1. NbRh in Pmma, Ni substituting for Rh (Ni_{Rh}) (site 2 of 2), substituted fraction x = 1/12: PET-OMat-S (machine-learned potential) substitution energy E_sub 0.5 eV
2. CaAl2O4 in P21/m, Na substituting for Ca, 1 in 4: GGA-PBEsol substitution energy E_sub 4.9 eV
3. TaPt8 in I4/mmm: TM enthalpy of formation -0.4 eV atom⁻¹
4. Cd3Hg2S4Te in Imm2: Stillinger-Weber (force field) average volume per atom 27 Å3/atom
5. ordered ScSe0.5S0.5 in P6_3/mmc: GGA-PBEsol N(E) within ~0.4 eV of E_F 0.384 states/eV per atom, polycrystalline shear modulus in the Voigt-Reuss-Hill approximation 60.33 GPa, E_VRH 151.2 GPa, C11 157.5 GPa, C12 66.99 GPa, C13 73.00 GPa
6. SrAu2P (100) surface in I-4m2, 8.7 Å thick film: rVV10 work function 3.8 eV
7. Sr2Mg2SiGe in P4mm: vdW-DF-cx N(E) within ~0.4 eV of E_F 0.142 states/eV per atom
8. In2GaPSb2 (100) surface in I-4m2, 4.4 Å thick film: HISS E_vac − E_VBM 5.3 eV
9. ZrTiPd2Cu2In2 in P-4m2, Ge substituting for In (Ge_{In}) (14-fold site), substituted fraction x = 1/8: HSE (remark: doubtful: it includes the strain energy of another functional's geometry) substitution energy E_sub 0.1 eV
10. AgS2 in P2/c, neutral interstitial Li (Li_{i}), 24-atom supercell: GGA-PBEsol calculated maximum gap around the Fermi energy 0.425 eV, calculated E_LUMO − E_HOMO 0.000 eV
11. Sc5PSe4 in I4/m, Cl substituting for Se, 1 in 12: r²SCAN N(E) within ~0.4 eV of E_F 0.476 states/eV per atom
12. ZrV2B2 in I4/mmm, Ta substituting for vanadium (Ta_{V}), substituted fraction x = 1/10: optB88-vdW (remark: doubtful: it includes the strain energy of another functional's geometry) substitution energy E_sub 0.6 eV